Simulation summary

Task: estimate the r2SCAN+rVV10 shifted to the HSE06 gap result for C9H16B9NO (space group P-1, #2).
Answer: photon energy hν at the 1 per micron onset of direct absorption 3.86 eV, computed energy difference ΔE (absorption onset minus band gap) 0.02 eV, photon energy hν at the 10 per micron onset of direct absorption 4.50 eV, direct contribution to the absorption coefficient at 589 nm 0.00 per μm and limiting efficiency of a 0.5-micrometre-thick solar cell based on the direct absorption spectrum 0.1 %

Task: estimate the r2SCAN shifted to the HSE06 gap result for the potassium copper mercury fluoride K2CuHgF6 (space group I4/m, #87).
Answer: photon energy hν at the 1 per micron onset of direct absorption 3.70 eV, computed energy difference ΔE (absorption onset minus band gap) 0.04 eV, photon energy hν at the 10 per micron onset of direct absorption 3.77 eV, direct contribution to the absorption coefficient at 589 nm 0.00 per μm and limiting efficiency of a 0.5-micrometre-thick solar cell based on the direct absorption spectrum 0.6 %